Calculated properties

| compound | system | functional | remark | result |
|---|---|---|---|---|
| amorphous InGaZnO$_{4}$ quenched at 270 K/ps | O atom (bonded to 2 Ga and 1 Zn at 1.82 to 1.99 Å), pristine structure from quench run 8 | r²SCAN | such values missed their lab check; a learned potential made the glass | oxygen-17 quadrupolar coupling C_Q 4.60 MHz; η$_{Q}$ 0.85 |
| a-InGaZnO (In:Ga:Zn = 4:1:1) | O atom (bonded to 3 In and 1 Zn; 3.89 Å from the defect) at interstitial H (charge -1; as H on metal; nearest metals In at 1.8 Å, In at 2.0 Å, In at 2.9 Å, In at 3.0 Å and Ga at 3.0 Å) | HSE06 on r2SCAN geometries | such values missed their lab check; a learned potential made the glass; usually not the lowest form at this charge | oxygen-17 quadrupolar coupling C_Q 2.04 MHz |
| a-GaZnO (Ga:Zn = 2:1) | O atom (bonded to 2 Ga and 1 Zn; 3.62 Å from the defect) at interstitial H (charge -1; as H on metal; nearest metals Ga at 1.6 Å, Ga at 1.9 Å, Ga at 2.6 Å, Zn at 2.7 Å and Zn at 3.2 Å) | r²SCAN | such values missed their lab check; a learned potential made the glass; usually not the lowest form at this charge | oxygen-17 quadrupolar coupling C_Q 5.99 MHz; η$_{Q}$ 0.35 |
| a-InGaZnO (In:Ga:Zn = 1:4:1) | O atom (bonded to 2 In and 1 Zn at 1.97 to 2.15 Å), pristine structure from quench run 1 | r2SCAN with semicore states | such values missed their lab check; a learned potential made the glass; the sign means little, as η is near 1 | oxygen-17 quadrupolar coupling C_Q -3.89 MHz |
| amorphous In-Ga-Zn oxide (In:Ga:Zn = 2:2:1) | O atom (bonded to 2 In and 1 Ga; 3.93 Å from the defect) at interstitial H (charge +1; as a hydroxyl; nearest metals Ga at 2.3 Å, Ga at 2.4 Å, Ga at 2.6 Å, Zn at 2.7 Å and In at 2.7 Å) | r²SCAN | such values missed their lab check; a learned potential made the glass | oxygen-17 quadrupolar coupling C_Q 5.58 MHz; η$_{Q}$ 0.83 |
| amorphous In-Ga-Zn oxide (In:Ga:Zn = 3:1:1) | O atom (neighbours Zn at 2.02 Å (which has 4 O), In at 2.06 Å (4 O), In at 2.22 Å (6 O), Zn at 2.22 Å (5 O); 2.63 Å from the defect) at an O vacancy holding two H (charge 0; as two H on metals; the missing O was bonded to 1 In and 3 Zn; nearest metals Zn at 1.9 Å, Zn at 2.1 Å, In at 2.1 Å, Zn at 2.8 Å and Zn at 3.3 Å) | r²SCAN | such values missed their lab check; a learned potential made the glass | oxygen-17 quadrupolar coupling C_Q 5.19 MHz; η$_{Q}$ 0.31 |
| a-InZnO (In:Zn = 1:1) | O atom (bonded to 2 In and 1 Zn; to 2 In and 2 Zn without the defect; 3.84 Å from the defect) at an O vacancy (charge +2; the missing O was bonded to 3 In; nearest metals In at 1.9 Å, In at 2.1 Å, In at 2.6 Å, Zn at 2.9 Å and Zn at 3.3 Å) | r²SCAN | such values missed their lab check; a learned potential made the glass | oxygen-17 quadrupolar coupling C_Q 4.37 MHz; η$_{Q}$ 0.56 |
| amorphous In-Ga-Zn oxide (In:Ga:Zn = 3:2:1) | O atom (bonded to 3 In and 1 Ga; 3.14 Å from the defect) at interstitial H (charge +1; as a hydroxyl; nearest metals In at 2.5 Å, In at 2.7 Å, In at 2.7 Å, In at 2.9 Å and Ga at 2.9 Å) | LAK on r2SCAN geometries | such values missed their lab check; a learned potential made the glass | oxygen-17 quadrupolar coupling C_Q -2.56 MHz |
| a-InGaZnO (In:Ga:Zn = 2:1:1) | O atom (bonded to 2 In and 2 Ga; to 2 In and 1 Ga without the defect; 3.00 Å from the defect) at an O vacancy holding one H (charge -1; as H on metal; the missing O was bonded to 2 Ga and 1 Zn; nearest metals Ga at 1.7 Å, Ga at 1.9 Å, Zn at 2.4 Å, Ga at 2.6 Å and Ga at 3.7 Å) | r²SCAN | such values missed their lab check; a learned potential made the glass; the structure isn't a minimum in HSE06; metals trap two of the electrons, and in HSE06 such forms are almost never as stable as charge +1 | oxygen-17 quadrupolar coupling C_Q 4.71 MHz; η$_{Q}$ 0.20 |
| a-InZnO (In:Zn = 1:5) | O atom (bonded to 1 In and 3 Zn; 3.40 Å from the defect) at an O vacancy (charge +2; the missing O was bonded to 2 In and 2 Zn; nearest metals In at 1.8 Å, Zn at 2.2 Å, Zn at 2.5 Å, In at 2.9 Å and Zn at 3.2 Å) | HSE06 on r2SCAN geometries | such values missed their lab check; a learned potential made the glass | oxygen-17 quadrupolar coupling C_Q -0.97 MHz |
| a-InGaZnO (In:Ga:Zn = 4:2:3) | O atom (bonded to 1 Ga and 3 Zn; 3.77 Å from the defect) at interstitial H (charge -1; as a hydroxyl; nearest metals In at 2.6 Å, In at 2.7 Å, In at 2.8 Å, In at 2.8 Å and Zn at 3.1 Å) | LAK on r2SCAN geometries | such values missed their lab check; a learned potential made the glass; it may ionize in a larger cell; metals trap two of the electrons, and in HSE06 such forms are almost never as stable as charge +1; includes a lasting rearrangement of the glass | oxygen-17 quadrupolar coupling C_Q 2.75 MHz |
| a-InGaO (In:Ga = 1:1) | O atom (bonded to 1 In and 2 Ga; 2.76 Å from the defect) at an O vacancy holding one H (charge -1; as H on metal; the missing O was bonded to 3 In; nearest metals In at 1.6 Å, In at 2.1 Å, Ga at 3.1 Å, In at 3.5 Å and In at 3.6 Å) | LAK on r2SCAN geometries | such values missed their lab check; a learned potential made the glass; it may ionize in a larger cell; metals trap two of the electrons, and in HSE06 such forms are almost never as stable as charge +1 | oxygen-17 quadrupolar coupling C_Q 5.67 MHz |
| amorphous In-Ga oxide (In:Ga = 3:1) | O atom (bonded to 3 In and 1 Ga; 3.07 Å from the defect) at interstitial H (charge +1; as a hydroxyl; nearest metals In at 2.4 Å, Ga at 2.6 Å, In at 2.7 Å, In at 2.9 Å and Ga at 3.2 Å) | HSE06 on r2SCAN geometries | such values missed their lab check; a learned potential made the glass | oxygen-17 quadrupolar coupling C_Q 1.17 MHz |
| amorphous In-Ga-Zn oxide (In:Ga:Zn = 1:1:2) | O atom (neighbours Ga at 1.83 Å (which has 4 O), Ga at 1.84 Å (4 O), In at 2.32 Å (5 O); 2.65 Å from the defect) at interstitial H (charge -1; as H on metal; nearest metals Zn at 1.7 Å, In at 1.9 Å, Zn at 3.2 Å, Ga at 3.3 Å and Ga at 3.3 Å) | LAK on r2SCAN geometries | such values missed their lab check; a learned potential made the glass; usually not the lowest form at this charge | oxygen-17 quadrupolar coupling C_Q 4.57 MHz; η$_{Q}$ 0.53 |
| a-InZnO (In:Zn = 1:3) | O atom (bonded to 3 In and 1 Zn; to 3 In and 2 Zn without the defect; 2.66 Å from the defect) at an O vacancy holding one H (charge +1; as H on metal; the missing O was bonded to 3 In and 1 Zn; nearest metals Zn at 2.0 Å, In at 2.1 Å, In at 2.2 Å, In at 2.7 Å and Zn at 2.8 Å) | LAK on r2SCAN geometries | such values missed their lab check; a learned potential made the glass | oxygen-17 quadrupolar coupling C_Q 5.24 MHz |
| glassy In$_{2}$O$_{3}$ | O atom (bonded to 3 In; 3.38 Å from the defect) at an O vacancy (charge 0; the missing O was bonded to 4 In; nearest metals In at 1.6 Å, In at 1.8 Å, In at 2.4 Å, In at 2.5 Å and In at 3.7 Å) | r²SCAN | such values missed their lab check; a learned potential made the glass | oxygen-17 quadrupolar coupling C_Q 4.94 MHz; η$_{Q}$ 0.15 |